Computed values

[r2SCAN+rVV10] Ag6 Au2 Mn1 [C2/m], (001) facet, 12.1 Å thin film: net magnetic moment = 0.5 μB/atom
[r²SCAN] Ni1 Ti3 [Imm2]: lattice constant a = 2.872 Å, lattice constant b = 8.864 Å, lattice constant c = 4.832 Å
[LDA] Ni1 Sn1 Zr4 [P4/mcc], V_Ni^{×} center, 24 atoms/cell: density of states within about 0.4 eV of the Fermi level = 1.208 states/eV per atom
[GGA-PBEsol] F6 Ni1 Zr1 [R-3], V_Ni^{×} center, 32 atoms/cell (remark: doubtful): net spin moment of the cell = 4 μB, largest spin moment on one atom = 1.092 μB
[r²SCAN] Hf3 N1 Ti1 [Pm-3m]: bulk modulus = 156 GPa
[HISS] As1 Ga2 In3 Sb4 [Imm2], (100) facet, 8.9 Å thin film (remark: doubtful: it includes the strain energy of another functional's geometry): surface energy = 0.5 J/m2
[PET-OMat-S (machine-learned potential)] dihafnium sulfide (Hf2S) [P6_3/mmc], Au_Hf center, 1 out of 16: substitution energy = 1.1 eV
[HSE] Al1 Cu3 Ni4 [Pmm2], Sn_Al center, 1 out of 4: density of states within about 0.4 eV of the Fermi level = 0.477 states/eV per atom
[PBEsol+DMFT] B4 Co4 Fe3 Ni1 [Cmm2], Zn_Fe center (next to 4 B, 8 Co, 1 Fe and 2 Ni), 1 out of 9: largest lasting moment of a d shell in the paramagnet = 1.296 μB, largest instantaneous moment of a d shell = 2.096 μB
[r²SCAN] B6 Nb2 Y1 [P6/mmm], (10-10) facet, 9.4 Å thin film: surface energy = 3.7 J/m2
[HISS+SOC] Ir1 O4 Ta1 [C2/m], (100) facet, 11.9 Å thin film: electron affinity = 4.3 eV
[optB88-vdW] AcZnPO [P4/nmm], Si substituting for P, 1 in 8 (remark: doubtful: it includes the strain energy of another functional's geometry): substitution energy = 1.8 eV
[r²SCAN] Hf5 Ir1 Ni2 [Fmmm], B_i^{×} center, 32-atom supercell, elemental reference states: formation energy = 0.1 eV
[vdW-DF3-opt1] Cu1 Nb1 Pt1 Rh1 [I-4m2], (100) facet, 7.8 Å thin film: density of states within about 0.2 eV of the Fermi level = 1.028 states/eV per atom
[HSE] LaIr2GaGe [P4/nmm], (100) surface, 12.6 Å film: work function = 3.7 eV
[r2SCAN+D3(BJ)+SOC] Ti3TaRu4 [P4/mmm], neutral Ta-on-Ti antisite (8-fold site), 32-atom cell, from the pure elements (remark: doubtful: it includes the strain energy of another functional's geometry): formation energy = 0.9 eV
[GGA-PBEsol] Bi1 In2 Ni2 [P3m1] (remark: without LO-TO splitting): highest zone-center phonon frequency = 197 cm-1
[r²SCAN] Ge1 Si7 Ti3 V1 [P2], v_Ti^{×} center (next to 2 Ge, 8 Si and 4 Ti), 36 atoms/cell: density of states within about 0.4 eV of the Fermi level = 0.392 states/eV per atom
[r²SCAN] Ga1 La2 Rh2 [Cmce]: density of states within about 0.2 eV of the Fermi level = 0.797 states/eV per atom
[HSE] Ge1 La2 S5 [Pbam], (100) facet, 3.9 Å thin film (remark: doubtful: it includes the strain energy of another functional's geometry): surface energy = 0.5 J/m2
[HSE] LaNi2Al5 [Immm], (010) surface, 14.0 Å film: density of states within about 0.2 eV of the Fermi level = 0.335 states/eV per atom
[r²SCAN] Cl1 Cs2 I5 Nb1 [I4mm], Te_Cl center, 1 out of 4: substitution energy = 1.6 eV
[HSEsol] Ag3 Ga1 Pd4 [I4/mmm], (100) facet, 10.4 Å thin film: work function = 4.7 eV
[GGA-PBEsol] Ga1 Ti2 [Cmcm], Hf_Ti center (next to 6 Ga and 6 Ti), dopant: Hf, 6.25%: density of states within about 0.4 eV of the Fermi level = 1.032 states/eV per atom